{"compound": "C-type Dy₂O₃", "system": "Ni substitutional on Dy, site 8a, first coordination shell 6 × O, average site–O distance 2.28 Å", "method": "HSE06 hybrid DFT", "shortest Ni–O bond length, q = +1 [Å]": 1.96, "Ni off-site displacement, q = +1 [Å]": 0.00, "shortest Ni–O bond length, q = 0 [Å]": 1.98, "Ni off-site displacement, q = 0 [Å]": 0.01, "shortest Ni–O bond length, q = -1 [Å]": 2.18, "Ni off-site displacement, q = -1 [Å]": 0.02}
{"compound": "ferroelectric LiNbO3", "space_group": "R3c", "system": "Ni on Nb's site", "method": "DD-RSH-CAM", "shortest Ni–O bond length, q = -5 [Å]": 2.03, "Ni off-site displacement, q = -5 [Å]": 0.11}